crystal; space group; system; theory; remark; formation enthalpy [eV per atom]; observed
ordered ScAl1.5Ga0.5; R-3m, no. 166; -; PBEsol; -; -0.53; -
CoCu5S8; R-3m; -; LDA; doubtful: it includes the strain energy of another functional's geometry; -0.29; -
Al12AgCuAu2La4; I4mm, no. 107; -; r²SCAN; doubtful: it includes the strain energy of another functional's geometry; -0.61; -
CoNiGeSi; Pmc21; -; AM05; doubtful: it includes the strain energy of another functional's geometry; -0.45; -
ordered Zr0.5Ti0.5Te2; P2/m, no. 10; 2D slab, 1 layer thick; MACE-MPA-0 (machine-learned potential); doubtful: it includes the strain energy of another functional's geometry; -0.79; -
Ga6In2As5N3; Pm, no. 6; -; r²SCAN; -; -0.22; -
V2TiHfO8; -; 2D slab; PBEsol; -; -2.60; -
NbBiNa2O6; Fm-3m, no. 225; -; MACE-MPA-0+D3(BJ) (machine-learned potential); -; -1.90; -
W2Si3C5; P3m1, no. 156; -; LDA; -; 0.20; -
ordered W0.5Mo0.5S2; Pmma, no. 51; 2D slab, 1 layer thick; PBE+D3(BJ); -; -0.88; -
3R-tantalum disulfide; -; 2D slab, 1 layer thick; PBE; doubtful: it includes the strain energy of another functional's geometry; -1.13; -
NbVSe4; P2/m, no. 10; -; MACE-MPA-0 (machine-learned potential); doubtful: it includes the strain energy of another functional's geometry; -0.72; -
InSc5Y2N8; C222, no. 21; -; PBEsol; -; -1.71; -
InAgBr4; P21/c, no. 14; -; PBE+D3(BJ); doubtful: it includes the strain energy of another functional's geometry; -0.82; -
cubic palladium disulfide; -; -; WC; doubtful: it includes the strain energy of another functional's geometry; -0.29; PdS2 (Pbca): formation enthalpy -19 kcal/mol, or -0.275 eV/atom
ordered Hf0.5Zr0.5O2; Pmmn, no. 59; -; PBE; -; -3.45; -